Calculated properties

With r2SCAN+rVV10, we obtain for Cr2IrSe5 (Cm) (remark: the magnetic order is undecided) a largest site-resolved magnetic moment of 2.89 μ_B, a magnetization of 0.00 T, a magnitude of the spin polarisation P at the Fermi energy of 0.00 % and a magnetic energy difference ΔE = E_other − EFM (lowest-energy other order) of -20 meV per magnetic atom.
With DFT-r2SCAN, we obtain for tetragonal B4 Co4 La1 Th1 (P4/mmm, #123) a formation enthalpy of -0.46 eV per atom.
Calculations on monoclinic Be1 C1 N2 (Cc, #9) with DFT-r2SCAN yield a density of 2.80 g/cm3, an E_compound − E_competing phases of 104 meV/atom and a crystal binding energy relative to isolated atoms of 5.74 eV per atom.
Calculations on tetragonal O6 Ru2 Ti1 (P-421m, #113) with DFT-r2SCAN yield a formation enthalpy of -1.89 eV per atom.
With DFT-r2SCAN, we obtain for monoclinic Cd3 Cr8 Ni1 S16 (Cc, #9) a net magnetization of 0.79 μ_B/atom.
Calculations on orthorhombic Cr1 O4 V1 (Pmn21, #31) with r2SCAN+U yield a largest site-resolved magnetic moment of 2.35 μ_B, a magnetization of 0.59 T and a magnetic energy difference ΔE = E_other − EFM (lowest-energy other order) of 5.7 meV per magnetic atom. Experimentally, Cr1 O4 V1 (Cr1 O4 V1 type, Cmcm) has an ordered moment of 2.1 μB (for Cr, neutron diffraction).
Calculations on CuPtSc2O6 (C2/m) with DFT-r2SCAN yield a density of 6.57 g/cm3 and a crystal binding energy relative to isolated atoms of 5.74 eV per atom.
With DFT-r2SCAN, we obtain for cubic Fe1 Ir2 Sc1 (Fm-3m, #225) a largest site-resolved magnetic moment of 3.56 μ_B, a magnetization of 0.92 T, a magnitude of the spin polarisation P at the Fermi energy of 35 % and a magnetic energy difference ΔE = E_other − EFM (lowest-energy other order) of 122 meV per magnetic atom.
Calculations on trigonal Cr2 Mn1 Sc1 Te6 (P-31m, #162) with r2SCANh yield a density of 6.00 g/cm3 and an E_compound − E_competing phases of 59 meV/atom.
Calculations on monoclinic Mn1 O3 Sc1 (Cm, #8) with DFT-r2SCAN yield a formation enthalpy of -2.95 eV per atom.
With r2SCAN+rVV10, we obtain for the (0001) surface plane of rhombohedral Cs1 F13 Zr3 (R-3m, #166) an ionisation energy of 7.27 eV.
Calculations on Mn7Fe16O32 (P-1) with r2SCAN+U yield an energy gain of noncollinear order over the lowest collinear state of 0.0 meV per magnetic atom, a frozen-geometry noncollinear (NCL) energy gain of 0.0 meV per magnetic atom, a noncoplanar stabilization energy relative to the most stable coplanar or collinear spin configuration of 0.0 meV per magnetic atom, an energy gain of the lowest magnetic state found (collinear or noncollinear) over the trial's own order of 0.0 meV per magnetic atom, a m_net per magnetic atom (spins free to rotate) of 2.30 μ_B and a magnetisation with non-collinear order allowed of 1.01 T.
With r2SCAN+U, we obtain for tetragonal Cu1 O1 (I41/acd, #142) a formation enthalpy of -0.76 eV per atom. In experiments on Cu1 O1 (monoclinic, C2/c), the formation enthalpy is -156 kJ/mol.
Calculations on Zn3Sc2N4 (P3m1) with DFT-r2SCAN yield a density of 5.55 g/cm3, an E_compound − E_competing phases of 1 meV/atom and a crystal binding energy relative to isolated atoms of 4.50 eV per atom.
Calculations on monoclinic Al2 Ir1 O5 (C2/c, #15) with DFT-r2SCAN yield a density of 7.31 g/cm3, an E_compound − E_competing phases of 22 meV/atom, a crystal binding energy relative to isolated atoms of 5.97 eV per atom and an electronic DOS g(EF) of 0.21 per eV per atom.
With DFT-r2SCAN, we obtain for tetragonal Fe1 Ni2 Pt2 (P4/m, #83) a bulk modulus B of 221 GPa.
With r2SCAN+rVV10, we obtain for monoclinic Au2 O1 Se4 Zr1 (P21/m, #11) a formation enthalpy of -0.96 eV per atom.
With r2SCAN+rVV10, we obtain for Ga2Sn2O5 (C2/c) a density of 6.11 g/cm3, an E_compound − E_competing phases of 39 meV/atom and a crystal binding energy relative to isolated atoms of 4.83 eV per atom.
Calculations on monoclinic N2 Sr1 (C2/c, #15) with DFT-HSE06 yield a theoretical band gap of 0.00 eV.
Calculations on tetragonal Ag1 Na1 O2 Sb2 Th2 (P-4m2, #115) with DFT-r2SCAN yield a volume per atom of 21.3 A^3/atom.
With DFT-r2SCAN, we obtain for orthorhombic AgAlO2 a net magnetization of 0.00 μ_B/atom.
With r2SCAN+rVV10, we obtain for triclinic Fe2(S2)(SO4)2·22H2O (P-1, #2) a shear modulus of elasticity of 8 GPa and an E-modulus of 22 GPa.
With DFT-r2SCAN, we obtain for Cr3TaSe8 (P63/mmc) a formation enthalpy of -0.66 eV per atom.
With DFT-r2SCAN, we obtain for the (001) surface plane of tetragonal Mn11 Pd21 (P4/mmm, #123) a specific surface energy of 1.70 J/m2.